Calculated properties

scalar-relativistic PBE0 gives an isolated Mg⁰–Rh⁰ atom pair (lowest electronic state found, unrestricted calculation) (remark: unlike r2SCAN's) a net number of unpaired spins (0.6 Å apart) of 3.